First-principles data

According to HSE, BaAl4Ge2Si (space group P4/mmm) has a density of states N(E) averaged over approximately EF ± 0.2 eV of 0.345 states/eV per atom.
According to HSE, CdZn4Se4Te (space group Imm2, orthorhombic) has a computed minimum direct energy gap of 1.626 eV.
At the r²SCAN level, hexagonal close-packed aluminum (-1.6% uniaxial strain parallel to [0001]) shows an a-axis length of 2.835 Å, a c-axis lattice parameter of 4.565 Å, a ρ_calc of 2.820 g cm⁻³, a mean distance to the closest neighbouring atom of 2.809 Å, a distance from aluminum to the closest atom in its first coordination shell of 2.809 Å and a distance from Al to its farthest first-shell neighbor of 2.835 Å. When unstrained Al (phase not stated) is measured, the density is 2.7 g/cm³ (4.2 K, 99.7% purity).
According to HSE, Ga2GeS (space group I-42d, tetragonal) (P = 4 GPa) has an a-axis length of 5.499 Å, a c-axis lattice parameter of 11.16 Å, a ρ_calc of 4.803 g cm⁻³, a mean distance to the closest neighbouring atom of 2.388 Å and a ⟨d⟩ from the S site to its 4 NNs of 2.404 Å.
At the GGA-PBEsol level, L12 PtPd3 (space group Pm-3m, cubic) ((001) plane strained biaxially by -1%) shows a V/N of 14.5 Å3/atom.
At the DFT-LDA level, Ir7Ru (space group P-6m2, hexagonal) shows a computed VBM–CBM gap of 0.00 eV.
At the HSE level, LaBi2O4Br (space group P4/mmm, tetragonal) shows an E_form of -1.98 eV per atom.
According to GGA-PBEsol, Sc2CuRh3Si4 (space group C222, orthorhombic) has an E_form of -0.93 eV per atom.